When trigonal SnPtS4 (P3m1, trigonal) is calculated with LDA, the electron effective mass m* is 0.55 m₀.